First-principles data

lanthanum zirconate pyrochlore (+4.5% strain applied along the [001] axis) was studied in mBJ, where its calculated direct band gap equals 4.466 eV.
Within GGA-PBE, trigonal SrZn₂P₂ [P-3m1] is found to have a cell volume per atom of 21 Å3/atom.
Within r²SCAN, monoclinic Sc₄AlInN₆ [C2] is found to have an average electron effective mass of 0.43 m0.
Within GGA-PBEsol, a 2D slab of MoReS₄ is found to have a unit-cell edge length a of 3.086 Å, a b-axis lattice constant of 5.459 Å, an average nearest-neighbor distance of 2.380 Å and a vertical distance between the top and bottom atoms of 3.292 Å.
Within r²SCAN, SrCeO3 [P3m1] is found to have a Debye characteristic temperature from elastic data of 318.4 K.
Within GGA-PBEsol, Ge2TiSnO6 [R3m] is found to have a calculated E_gap of 1.5 eV.
orthorhombic GaAl₄P₅ [Imm2] (uniaxial strain ∥ [010]: +1%, transverse dimensions constant) was studied in GGA-PBE (remark: doubtful), where its average electron effective mass equals 0.35 m0.
Within GGA-PBEsol, a sheet of NaSbSeTe (+1.2% uniaxial strain along a shortest lattice vector) is found to have a strain energy Es of 0.650 meV per atom and an in-plane uniaxial stress (+ tensile, − compressive) of 0.850 N/m.
monoclinic Sc₂GaN₃ [C2/m] was studied in PET-OMat-S (machine-learned potential), where its formation energy from the elements equals -1.3 eV atom⁻¹.
hexagonal LaRu₃Pb₂ [P6/mmm] (under an applied pressure of 1.5 GPa) was studied in GGA-PBE, where its N(E) within ~0.2 eV of EF equals 1.064 states/eV per atom, its spin polarization P close to the Fermi level equals -15.39 % and its maximum local spin moment equals 0.265 μB.
Within DFT-LDA, a 2D slab of GeSb₂Se₄ (remark: doubtful) is found to have an E_vac − E_CBM of 4.8 eV.
monoclinic SnSi₄Ge₅ [Cm] was studied in PET-OMat-S (machine-learned potential), where its cell volume per atom equals 23 Å3/atom.
A sheet of GeTe (+2% biaxial strain in its plane) was studied in HSE06@PBE, where its calculated direct band gap equals 1.339 eV.
cubic FeRhPd₂ [Fm-3m] (lattice parameters set to FeCoPd₂ values) was studied in BLYP, where its net magnetic moment μ equals 0.9 μ_B/atom.
tetragonal Mg₃S₂Se [I-4m2] was studied in GGA-PBE, where its cell volume per atom equals 25 Å3/atom.
Within PBE+D3(BJ), trigonal Ga₄SeS₃ [P3m1] is found to have a formation energy from the elements of -0.7 eV atom⁻¹.